Compound & Symmetry & Functional & ρ$_{calc}$ [g/cm³] & Energy relative to the most stable decomposition products [meV per atom] & lab value \\
\hline
rutile NiF2 & P42/mnm & r2SCAN+U & 4.81 & -665 & density = 4.72 g/cm³ (pycnometry in benzene) \\